DFT results

- O$_{3}$PRb [P1, No. 1], (10-2) face: r2SCAN meta-GGA surface energy per unit area 0.28 J m-2
- Ti2VGa [F-43m], (110) surface: r2SCAN meta-GGA surface energy per unit area 1.72 J m-2
- ordered Hf$_{0.5}$Zr$_{0.5}$O$_{2}$ [P-4m2, No. 115], (001) face: r2SCAN meta-GGA surface energy per unit area 1.44 J m-2
- Ag$_{2}$CuF$_{2}$O$_{4}$S [Cm, No. 8], (021) face: r2SCAN meta-GGA surface energy per unit area 0.31 J m-2
- As$_{2}$CoTa [Pnma, No. 62], (001) face, spin-paired calculation: DFT (PBEsol) (remark: perhaps lowered by a distortion) surface energy per unit area 0.91 J m-2
- Al$_{5}$Be$_{4}$Ni$_{3}$O$_{16}$ [P1, No. 1], (001) face: r2SCAN meta-GGA surface energy per unit area 1.99 J m-2
- AlFe$_{3}$Nb$_{2}$ [P6$_{3}$/mmc, No. 194], (11-21) face: r2SCAN meta-GGA surface energy per unit area 2.59 J m-2
- Mn$_{2}$O$_{6}$Pt [P4$_{2}$/mnm, No. 136], (210) face: r2SCAN meta-GGA (remark: may be polar) surface energy per unit area 1.64 J m-2
- CoZr$_{3}$ [Cmcm, No. 63], (001) face, spin-paired calculation: DFT (PBEsol) surface energy per unit area 1.92 J m-2
- BiO$_{4}$P [I4$_{1}$/a, No. 88], (114) face: r2SCAN meta-GGA (remark: perhaps lowered by a distortion) surface energy per unit area 0.65 J m-2
- BW$_{2}$ [I4/mcm, No. 140], (001) face: DFT (PBEsol) surface energy per unit area 3.37 J m-2
- Ba3La2V5O15 [P4/mmm], (100) surface: r2SCAN meta-GGA surface energy per unit area 1.23 J m-2
- MgTe [Pm-3n], (111) surface: r2SCAN+rVV10 surface energy per unit area 0.27 J m-2
- BiLaTi [P4/nmm, No. 129], (001) face: r2SCAN meta-GGA surface energy per unit area 0.71 J m-2
- BOs$_{3}$Pa [P6$_{3}$/mmc, No. 194], (10-11) face: r2SCAN meta-GGA surface energy per unit area 2.52 J m-2
- B20 GeMn, (100) face: r2SCAN meta-GGA surface energy per unit area 1.01 J m-2
- Co$_{3}$Fe$_{5}$Ni$_{2}$ [P4/mmm, No. 123], (111) face: r2SCAN meta-GGA surface energy per unit area 2.40 J m-2
- Co$_{2}$NbSn [I4/mmm, No. 139], (213) face: DFT (PBEsol) surface energy per unit area 1.81 J m-2
- KPF6 [R-3], (10-10) surface: r2SCAN meta-GGA surface energy per unit area 0.15 J m-2
- Ni$_{4}$ScSi$_{2}$ [P4$_{2}$/mnm, No. 136], (310) face, spin-paired calculation: r2SCAN meta-GGA surface energy per unit area 2.15 J m-2
- SnTe$_{4}$Zn$_{2}$ [Pmn2$_{1}$, No. 31], (100) face: r2SCAN+rVV10 surface energy per unit area 0.47 J m-2
- Au$_{3}$HgNb$_{2}$V$_{10}$ [Pmmm, No. 47], (101) face: DFT (PBEsol) surface energy per unit area 2.32 J m-2
- B$_{14}$Be$_{3}$ [R3m, No. 160], (0001) face: r2SCAN meta-GGA surface energy per unit area 1.63 J m-2
- Hf$_{3}$Ni$_{8}$Sc$_{5}$ [Pm-3m, No. 221], (211) face, spin-paired calculation: DFT (PBEsol) surface energy per unit area 1.78 J m-2